DFT results

Calculations on B20 CrGe (-0.75% [111] uniaxial strain) with HSE (remark: doubtful: the cell isn't fully relaxed) yield a D(E) averaged from about 0.2 eV below to about 0.2 eV above E$_{F}$ of 0.327 states/eV per atom, a spin polarization near E$_{F}$ of -90.84 %, a largest on-site spin moment of 2.706 μ_B, an energy difference ΔE with respect to the unstrained lattice of 91.26 meV atom⁻¹ and a longitudinal stress in uniaxial tension (+) or compression (−) of -7.774 GPa. With mTASK, we obtain for Ba$_{2}$In$_{5}$Al$_{3}$ [#115] (at p = 2 GPa) a D(E) averaged from about 0.2 eV below to about 0.2 eV above E$_{F}$ of 0.210 states/eV per atom. Calculations on Zr4Ti2NbBi [Amm2] with SOGGA11 yield a D(E) averaged from about 0.2 eV below to about 0.2 eV above E$_{F}$ of 1.120 states/eV per atom. Calculations on Sn$_{3}$Ge$_{2}$ [#8] (strained +2.4% in shear between [100] and [010]) with GGA-PBEsol yield a D(E) averaged from about 0.2 eV below to about 0.2 eV above E$_{F}$ of 0.436 states/eV per atom, an energy difference ΔE with respect to the unstrained lattice of 0.957 meV atom⁻¹ and a shearing stress of 0.530 GPa. Calculations on TaRuPd$_{4}$ [#216] with r²SCAN yield a D(E) averaged from about 0.2 eV below to about 0.2 eV above E$_{F}$ of 0.639 states/eV per atom, a spin polarization near E$_{F}$ of -11.77 %, a Voigt–Reuss–Hill shear modulus of 82.71 GPa, an E$_{Hill}$ of 218.9 GPa, a C$_{11}$ of 307.4 GPa and a C$_{12}$ of 156.4 GPa. Calculations on V7Ru [I4/mmm] with HSE yield a D(E) averaged from about 0.2 eV below to about 0.2 eV above E$_{F}$ of 0.797 states/eV per atom. With r²SCAN, we obtain for Sc$_{3}$Pt$_{2}$Ga [#71] a D(E) averaged from about 0.2 eV below to about 0.2 eV above E$_{F}$ of 0.491 states/eV per atom. Calculations on Ag$_{4}$Ga$_{5}$Al [#123] with r²SCAN (remark: doubtful) yield a D(E) averaged from about 0.2 eV below to about 0.2 eV above E$_{F}$ of 0.277 states/eV per atom. With GGA-PBEsol, we obtain for Mg$_{2}$Ge$_{3}$ [#12] a D(E) averaged from about 0.2 eV below to about 0.2 eV above E$_{F}$ of 0.439 states/eV per atom. With BEEF-vdW, we obtain for TaW2Rh [Fm-3m] a D(E) averaged from about 0.2 eV below to about 0.2 eV above E$_{F}$ of 1.444 states/eV per atom and an average Fermi velocity of 2.529 10⁵ m/s. Calculations on Lu$_{3}$SnC [#221] with r²SCAN yield a D(E) averaged from about 0.2 eV below to about 0.2 eV above E$_{F}$ of 0.390 states/eV per atom, a Voigt–Reuss–Hill shear modulus of 75.81 GPa, an E$_{Hill}$ of 180.6 GPa, a C$_{11}$ of 214.4 GPa, a C$_{12}$ of 38.89 GPa and a C$_{44}$ of 68.74 GPa. Calculations on TiPd$_{2}$ [#139] (-1.5% [100] uniaxial strain) with r²SCAN yield a D(E) averaged from about 0.2 eV below to about 0.2 eV above E$_{F}$ of 0.599 states/eV per atom, an average Fermi velocity of 3.547 10⁵ m/s, an energy difference ΔE with respect to the unstrained lattice of -1.917 meV atom⁻¹ and a longitudinal stress in uniaxial tension (+) or compression (−) of 1.492 GPa.